Simulation summary

orthorhombic Ta2BiO6F (space group Imma) / DFT-HSE06 / calculated band gap Eg: 3.8 eV